amorphous 4:1:1 indium-gallium-zinc oxide, O atom (bonded to 2 In, 1 Ga and 1 Zn at 1.95 to 2.22 Å), quenched sample no. 4, free of defects by r2SCAN (remark: such values missed their lab check; a learned potential made the glass; the sign means little, as η is near 1) => electric quadrupole coupling constant C_Q of the O-17 nucleus 1.48 MHz, quadrupolar asymmetry parameter η_Q 0.93
the reaction HCN* → CN* + H* on Al-terminated RuAl(100) by r2SCAN+rVV10//rev-vdW-DF2 (remark: not checked against measurements) => Δ_rE for separately adsorbed species 0.41 eV
gaseous AgCl(PH3), name: chloro(phosphine)silver by binary-encounter-Bethe (BEB) theory on Hartree-Fock orbitals with an ωB97M-V threshold (remark: not checked against measurements; Hartree-Fock's electronic state may differ from DFT's) => electron-impact total ionization cross section (TICS) at 10 eV 0.196 Å², electron-impact total ionization cross section (TICS) at 12 eV 1.11 Å², electron-impact total ionization cross section (TICS) at 15 eV 2.66 Å², electron-impact total ionization cross section (TICS) at 20 eV 5.51 Å², electron-impact total ionization cross section (TICS) at 30 eV 9.37 Å², electron-impact total ionization cross section (TICS) at 50 eV 12.4 Å²
(111)-oriented copper with 4.6 × 10¹⁴ chlorine atoms/cm² added to its bare surface, recoil ejection of CuCl from the surface, kick along the outward normal to the group CuCl as a whole with ligands that it shared with its neighbours, which has 9 Cu-Cu and 2 Cl-Cu bonds to the surface and whose Cu lies 1.82 Å below the highest atom, 0.66 nm² cell at 0 K by r2SCAN molecular dynamics (remark: not checked against measurements) => outward E_kin of CuCl after escape (estimate for 5.135 eV recoil) 0.32 eV, outward E_kin of CuCl after escape (estimate for 7.083 eV recoil) 2.34 eV
nitrogen incorporated in place of oxygen in an amorphous In-Ga-O network (In-to-Ga ratio of 3 to 1), n-type limit (E_F at the CBM), chemical potentials set by ½N₂ and ½O₂, original first shell of the O site: Ga at 1.95 Å, In at 2.14, 2.26 and 2.45 Å by HISS (remark: a learned potential made the glass; not checked against measurements, and a related check on crystals missed; a single hole may be bound too weakly; one site in one model) => defect formation energy, q = 0 5.13 eV
the gas-phase dissociation ZrF4(py) → ZrF3(py) + F, py: pyridine by ωB97M-V//ωB97X-D3(BJ) (remark: not checked against measurements) => bond dissociation energy at 0 K 6.62 eV
the gas-phase dissociative electron attachment e⁻ + AsH2(vinyl) → AsH(vinyl) + H⁻ by B2GP-PLYP-D3(BJ)//ωB97X-D3(BJ) (remark: not checked against measurements) => 0 K thermochemical limit for the reaction 2.38 eV
gas-phase silylation Ir(acac)(cod) + Si2H6 → Ir(SiH3)(cod) + SiH3OC(CH3)(CHC(CH3)(O)), acac: acetylacetonate, cod: 1,5-cyclooctadiene by r2SCAN-D4//ωB97X-D3(BJ) (remark: not checked against measurements; a far lower saddle may exist) => TS enthalpy at 298 K relative to separated reactants (singlet pathway, step 1 of 2) 45.5 kJ mol⁻¹
c-BP, Co atom occupying a B lattice site (CoB), net charge +1, 1 unpaired e⁻, 1E20 defects/cc, free-carrier scattering omitted by HSE06 (partly with r2SCAN force constants) + T-matrix and Boltzmann transport (remark: the same calculation in r2SCAN missed its lab check on dopants that give free carriers; leaves out scattering by the defect's spin or reorientation; rough, as its spin state depends on the k-points) => mean rate of pure mass-difference scattering of phonons by defects at 1.5 THz 0.088 ns⁻¹, mean rate of pure mass-difference scattering of phonons by defects at 2 THz 0.30 ns⁻¹, mean rate of pure mass-difference scattering of phonons by defects at 3 THz 2.0 ns⁻¹, mean rate of pure mass-difference scattering of phonons by defects at 4 THz 10 ns⁻¹, mean rate of pure mass-difference scattering of phonons by defects at 6 THz 180 ns⁻¹, mean rate of pure mass-difference scattering of phonons by defects at 8 THz 84 ns⁻¹
non-crystalline HfF₄, reaction Hf* + 4 F* + 3 HBr(g) → Hf vacancy + HfFBr3(g) + 3 HF(g) at a top Hf atom (originally bonded to 6 F), surface area of 1.39 nm² per cell by HSE06-D3(BJ)//r2SCAN+rVV10 (remark: r2SCAN+rVV10 missed its lab check on which materials etch; one site of one small amorphous model) => ΔE_rxn per atom removed (overall reaction) 3.04 eV
Se-site Al in free-standing 2H-MoSe₂ single layer by HSE06 => stable charge state, max. 1 e, lower limit of the stable charge-state range -1 e
4H-SiC [P63mc], vacancy of C, in its lowest form at each charge by DD-r2SCAN (remark: not checked against measurements) => donor level (0/1+) above E_v 1.99 eV, pressure coefficient of the (+1/0) transition level relative to the valence band maximum -5 meV/GPa, d(E_C − E_T)/dp, +1/0 level 8 meV/GPa
amorphous HfO₂ with 6.7 OH/nm², reaction O-H* + Hf(NEtMe)4 → O-Hf(NEtMe)3* + HNEtMe (Hf(NEtMe)4 = tetrakis(ethylmethylamido)hafnium) at a full inhibitor layer of (dimethylamino)trimethylsilane (bound by SiMe3(NMe2) + H* → SiC3H9* + C2H7N; 2.5 per nm²), 1.19 nm² surface unit cell, gas-phase pressure of 10 Pa by transition-state theory on optB88-vdW//r2SCAN+rVV10 (remark: not checked against measurements; a surface atom is drawn up, over an unknown barrier; from a constrained structure, not a true saddle; one patch of a glass that a learned potential made; other bonds change too; the top may be a constrained point on the way into the layer; with estimated vibrations) => log10 of the site-normalised net rate (s⁻¹) at 150 °C, parallel reactions not considered -10.2, log10 of the site-normalised net rate (s⁻¹) at 250 °C, parallel reactions not considered -9.7, log10 of the site-normalised net rate (s⁻¹) at 350 °C, parallel reactions not considered -9.3
W(C6H6)2 adsorbed on Si-terminated tetragonal WSi2(112) by rev-vdW-DF2 (remark: this method missed its lab check) => binding energy to the surface (negative if bound) -1.29 eV, E_f [reference phases: W(s), CH₄(g), H₂(g)] 13.96 eV
amorphous MoO3 with 4.1 OH per nm² (a model of molybdenum's native oxide), carrying the product of Mo(CO)6 → Mo(CO)5* + CO, reaction Mo(CO)5* + H2 → Mo(CO)5(H2) (which leaves the surface), A = 1.46 nm² per cell by optB88-vdW//r2SCAN+rVV10 (remark: not checked against measurements; one patch of a glass that a learned potential made; the precursor's own reaction is doubtful) => overall energy change of reaction from isolated reactants to isolated products 1.00 eV
substitutional Br atom in the top layer of Mo(111), structural relaxation displaces bromine from the site by rev-vdW-DF2 (remark: this method missed its lab check on pure metals; metastable, as the impurity lies lower away from the site) => E_sub (Br from HBr(g) − ½H₂(g), Mo to Mo(s)) -1.65 eV, energy of segregation from the corresponding site 5.2 Å deep to this site (negative if favorable) -5.38 eV
gaseous boron trifluoride (BF3), B atom (bonded to 3 F), in the isolated-molecule limit by PBEsol ΔSCF on r2SCAN+rVV10 geometries => B 1s BE (vs. E_vac, one-point calibration to experiment) 202.75 eV, B 1s CLS relative to B coordinated to 3 Cl in an isolated BCl₃ molecule 2.77 eV
amorphous In-Ga-Zn oxide (In:Ga:Zn = 2:1:2), In atom (bonded to 5 O; 3.73 Å from the defect) at an O vacancy holding two H (charge +2; as one H on metal and a hydroxyl; the missing O was bonded to 2 In and 2 Zn; nearest metals In at 2.2 Å, In at 2.6 Å, Zn at 2.7 Å, Zn at 3.0 Å and In at 3.8 Å) by r2SCAN (remark: such values missed their lab check, which had only other elements; a learned potential made the glass; the structure isn't a minimum in HSE06; the sign means little, as η is near 1) => ¹¹⁵In NMR quadrupolar coupling parameter C_Q 233 MHz, quadrupolar asymmetry parameter η_Q 0.95
H/Si(110) surface, H-covered everywhere but the reaction site, reaction C2H2(g) → C2H2* (addition to dangling bonds; one C atom bonds to each site) at two top atoms that surface each other across a trough (bare Si and bare Si), A = 1.25 nm² per surface cell by HSE06-D3(BJ)//r2SCAN+rVV10 (remark: r2SCAN+rVV10 missed its lab check on barriers) => activation barrier from the adsorbed state 0.08 eV, transition-state energy relative to the separated reactants -0.13 eV, activation energy of the reverse reaction 2.96 eV, overall barrier height, largest energy difference between any state and a later, higher one 0.08 eV
gas-phase oxidative addition MoCp(CO)(NO) + HCl → MoHCpCl(CO)(NO) by ωB97M-V//ωB97X-D3(BJ) (ωB97X-V for some structures) (remark: this method missed its lab check on activation energies) => enthalpy of activation at 298 K (singlet pathway, from separated reactants) -62.1 kJ mol⁻¹
pristine NiAl (110) facet, Ga atom (bonded to 3 C, and to Ni and 2 Al of the surface) of intact adsorbed GaEt3, at a coverage of 1.08/nm² by r2SCAN ΔSCF on r2SCAN+rVV10 geometries (remark: its lab check passed, but had no case like this; its calibration, in a metal, may not carry over; at best metastable, as a reacted form is lower) => binding energy E_b of the gallium 2p3/2 level with respect to the Fermi energy after calibration to one experimental line 1115.97 eV
CH₂NH₂* decomposition to CH₂* + NH₂* on an Ni-terminated δ-Ni₂Si(100) slab with axes labelled so that b < a < c by r2SCAN+rVV10//rev-vdW-DF2 (remark: the same calculation in rev-vdW-DF2 missed its lab check) => E_a from the adsorbed reactant 1.22 eV
HfN [No. 225], cleavage on the (100) plane, hafnium and nitrogen in the top layer of each fracture surface, split between planes spaced 2.26 Å apart by PBEsol on rescaled r2SCAN geometries (remark: not checked against measurements) => ideal work of separation to form two surfaces relaxed with (1×1) periodicity 3.45 J m⁻², unrelaxed work of separation (both surfaces combined) 3.93 J m⁻², σ_max of the rigid traction–separation curve (estimated at the r²SCAN peak position) 34.0 GPa
gaseous MoMe, name: methylmolybdenum by CCSD(T)//ωB97X-D3(BJ) (remark: not checked against measurements) => vertical ionization energy 7.38 eV, AIE 7.36 eV, E(neutral) − E(anion) with both at the neutral equilibrium geometry 0.60 eV, electron affinity E(optimized neutral) − E(optimized anion) 0.63 eV, vertical electron detachment energy of the anion 0.61 eV
a-InGaZnO₄ (low density, 4.75 g/cc), In atom (bonded to 5 O at 2.09 to 2.16 Å), quenched sample no. 6, free of defects by LAK on r2SCAN geometries (remark: such values missed their lab check, which had only other elements; a learned potential made the glass) => ¹¹⁵In NMR quadrupolar coupling parameter C_Q 199 MHz
amorphous Si₃N₄ film surface with NH₂ and NH site densities of 4.3 and 4.3 nm⁻², respectively, reaction RuO4 → RuO4* (in which the surface's Si-N bond parts) at a full inhibitor layer of 2,2,6,6-tetramethyl-3,5-heptanedione (enol) (bound by Hthd + NH2* → C11H19O2* + NH3; 1.7 per nm²), 1.16 nm² surface unit cell, gas-phase pressure of 10 Pa by transition-state theory on rev-vdW-DF2//r2SCAN+rVV10 (remark: not checked against measurements; a structure isn't fully relaxed; from a constrained structure, not a true saddle; its edge-sharing tetrahedra may be unusually reactive; its electronic state is in doubt; one patch of a glass that a learned potential made; other bonds change too; the slab has a lower form; with estimated vibrations) => log10 k_fwd (k_fwd in s⁻¹, adsorbed reactant) at 250 °C -25.1
rutile modification of TiO₂, (100) film clamped to the lattice of IrO2, space group Pnn2, the ideal rutile cell's axes by PBEsol on r2SCAN+rVV10 geometries (remark: not checked against measurements) => site-averaged aa component of the Ti Born effective charge tensor 6.32 e, mean Born effective charge Z*_bb of Ti 6.20 e, mean cc component of the Born effective charge tensor of Ti 6.21 e, site-averaged aa component of the O Born effective charge tensor -3.16 e, mean Born effective charge Z*_bb of O -3.10 e, mean cc component of the Born effective charge tensor of O -3.11 e
interstitial C at an asymmetric Σ75 (3 -4 0)/(2 -11 10) GB in fcc Rh, 52.2°, stability rank 17 (of 141 sites, from the most stable down) by ML interatomic potential, 0.92 solute atoms per nm² of area by RPBE (remark: not checked against measurements) => impurity segregation energy from the most stable site in the rhodium bulk (negative if the impurity is bound) -0.48 eV
one N atom replacing one O atom in amorphous In-Ga-Zn oxide (In:Ga:Zn atomic ratio 2:2:1), In–O bond distances of 2.04, 2.06 and 2.07 Å at this oxygen site before the defect is introduced by r2SCAN (remark: a learned potential made the glass; not checked against measurements, and a related check on crystals missed; the RPA puts such levels lower in energy; one site in one model) => transition level (1-/1+) below E_c 0.94 eV
tetragonal SrTiO3 [I4/mcm], vacancy of Sr next to interstitial H, charge 0, spin 1/2, about C1 symmetry, nucleus: H with 1 O at 0.97 Å, part of the defect, 3.6 Å from the atom with the most spin by PBEsol on HSE06 geometries (remark: this charge is never the stable one; some of the distortion may be the host's own) => A_iso(¹H) -0.01 MHz, T(¹H) (A∥ = A_iso + 2T) 0.94 MHz, integrated spin magnetization in the atom's Voronoi volume 0.000 electrons
isolated neutral Ne–I diatomic system, classical trajectories on the repulsive branch of the lowest potential curve found, at the stated c.m. energy by scalar-relativistic MP2 (remark: not checked against measurements) => cross section for momentum transfer at an energy of 100 eV 3.50 Å², cross section for momentum transfer at an energy of 300 eV 2.13 Å², cross section for momentum transfer at an energy of 1000 eV 1.05 Å², cross section for momentum transfer at an energy of 3000 eV 0.489 Å²
Si dangling bond (backed by two N and one O) with added Cl near the interface of SiO2 on Si3N4, 0.7 angstroms inside the Si₃N₄ (amorphous) from interface 2 by r2SCAN (remark: one site in one model; the site was built around H, so may be tight; a lower structure may be missing; not checked against measurements) => reaction energy of passivation with Cl₂ as the atomic reservoir, E_F at midgap of amorphous Si₃N₄ (negative if exothermic) -2.88 eV, E_reaction (passivation by HCl, −1/2 H₂) at E_F = E_midgap of a-Si₃N₄, negative for exothermic -1.91 eV